Nb$_{6}$Ta$_{4}$MoTi (space group Imm2) | PBEsol | computed E$_{g}$: 0.0 eV